{"compound": "hydroxylated β-Ga2O3(010), with 5.8 terminal OH and 5.8 bridging OH per nm²", "system": "C atom (in C6H18N3Zr; bonded to 3 H and N; one of 6 alike) of the adsorbed product of the step O-H* + Zr(NMe2)4 → O-Zr(NMe2)3* + HNMe2, coverage 0.73 per nm²", "method": "PBEsol ΔSCF on r2SCAN+rVV10 geometries", "remark": "not checked against measurements; the product may have lower forms", "C 1s core-level binding-energy shift relative to C bonded to 3 H and N in gaseous Zr(NMe2)4, averaged over 8 such atoms [eV]": -0.76}
{"compound": "TiO2-terminated tetragonal SrTiO3(001), initially bare, with 0.8 O per nm² each replaced by 2 F", "system": "reaction O(surface) + 2 HF(g) → 2 F(surface) + H2O(g), lateral cell area of 1.21 nm²", "method": "r2SCAN+rVV10", "remark": "not checked against measurements", "coverage-averaged reaction energy, 0 → this coverage [eV]": -2.62}